{"formula": "gaseous MoH2Cl", "case": "name: chlorodihydridomolybdenum", "xc": "binary-encounter-Bethe (BEB) theory on Hartree-Fock orbitals with an ωB97M-V threshold", "remark": "not checked against measurements; Hartree-Fock's electronic state may differ from DFT's", "total cross section for ionization by electron impact at 10 eV [Å²]": 0.0769, "total cross section for ionization by electron impact at 12 eV [Å²]": 0.295, "total cross section for ionization by electron impact at 15 eV [Å²]": 1.56, "total cross section for ionization by electron impact at 20 eV [Å²]": 3.92, "total cross section for ionization by electron impact at 30 eV [Å²]": 6.71, "total cross section for ionization by electron impact at 50 eV [Å²]": 8.67}
{"formula": "the reaction CH2CH* → CH2* + CH* on Si-terminated C54-TiSi2(111)", "xc": "RPBE//rev-vdW-DF2", "forward activation barrier from the adsorbed reactant [eV]": 1.10}
{"formula": "chlorinated monoclinic HfO2(-111), with 9.2 Cl per nm²", "case": "reaction Hf(OiPr)* + 3 Cl* → Hf vacancy + HfCl3(OiPr)(g) at a top Hf atom (originally bonded to 4 O and 3 Cl), 1.31 nm² cell", "xc": "HSE06-D3(BJ)//r²SCAN+rVV10", "remark": "not checked against measurements; a state may be metastable; includes the strain of a crowded layer; may include a rearrangement of the surface", "desorption energy of the etching product [eV]": 2.14}
{"formula": "single interstitial Ni atom in a-CaMgSi₂O₆", "case": "charge +1, Fermi level at the gap centre, ⟨lowest-energy site⟩ averaged over the simulation cells", "xc": "DD-PBE0 on r²SCAN geometries", "remark": "not checked against measurements; a learned potential made the glass", "solution energy with a gas-phase Ni atom as reference [eV]": -2.98}
{"formula": "reaction SiOI(g) + e⁻ → SiO⁺(g) + I⁻(g) + e⁻", "xc": "r²SCAN-D4//ωB97X-D3(BJ)", "remark": "not checked against measurements", "reaction threshold energy from thermochemistry at 0 K [eV]": 9.25}
{"formula": "SiH₃ on a β-Si₃N₄(0001) substrate with NH₂ and NH areal densities of 6.0 and 6.0 nm⁻², respectively", "case": "molecular adsorbate, areal density 0.67 nm⁻²", "xc": "r²SCAN+rVV10", "E_def(surface) [eV]": 0.01, "ΔE_def of the adsorbate [eV]": 0.00, "ΔE_int of the deformed adsorbate and slab [eV]": -0.25, "nonlocal correlation contribution to the adsorption energy (dispersion) [eV]": -0.15, "zero-point energy change upon adsorption (ΔZPE) [eV]": 0.05, "highest harmonic ν̃ of the adsorbate [cm^-1]": 2252}
{"formula": "Al₃Ti", "sg": "#139", "case": "In substituting for Al (In_Al), lowest-energy inequivalent site, rich limits bounded by the elemental phases or spontaneous vacancy formation, competing compounds not considered", "xc": "optB86b-vdW on r²SCAN geometries", "remark": "not checked against measurements", "E_sol(In), Ti-rich, μ_In = E_bulk(In) [eV]": 0.22, "E_sol(In), Al-rich, μ_In = E_bulk(In) [eV]": 0.76}
{"formula": "NO adlayer on the Al-terminated Al₃Ta(110) surface", "case": "periodic surface cell of 1.4 square nanometres", "xc": "rev-vdW-DF2", "remark": "the surface itself rearranges; at best metastable in rev-vdW-DF2", "surface work function at 5.7 adsorbates/nm² [eV]": 5.47}